{"formula": "MgW2Si2", "sg": "P4/mbm", "xc": "PET-OMat-S (machine-learned potential)", "elastic constant C44 [GPa]": 113.9, "Poisson's ratio (Hill average)": 0.263, "longitudinal speed of sound in a polycrystal [km/s]": 5.492, "transverse speed of sound in a polycrystal [km/s]": 3.115, "elastic Debye temperature [K]": 419.8}
{"formula": "CdI2-type silicon disulfide", "xc": "B3PW91", "computed band gap [eV]": 2.64}
{"formula": "KNaTl2O2", "sg": "Cm", "xc": "HSE06", "volume [Å³ per atom]": 22.5}
{"formula": "In4AlSb5", "sg": "I-4m2", "xc": "WC", "computed band gap [eV]": 0.00}
{"formula": "NaHg2GaS4", "sg": "I-42m", "xc": "PET-OMat-S (machine-learned potential)", "lowest optical phonon at the zone centre (negative if imaginary) [cm⁻¹]": 18.81}
{"formula": "MgBi2HfO6", "sg": "R3", "xc": "r2SCAN", "remark": "doubtful", "hole mass (harmonic mean over directions) [m_e]": 1.872}
{"formula": "CsRbMgSe2", "sg": "I-4m2", "xc": "r2SCAN", "onset of strong absorption (10 per μm) [eV]": 2.785, "reflectance at 589 nm [%]": 16.89, "refractive index at 589 nm": 2.392, "extinction coefficient at 589 nm": 0.091, "refractive index at 193 nm": 1.385, "extinction coefficient at 193 nm": 1.155}
{"formula": "MgCd4S2Te3", "sg": "R3m", "xc": "PBEsol", "remark": "without LO-TO splitting", "highest zone-center phonon frequency [cm⁻¹]": 357}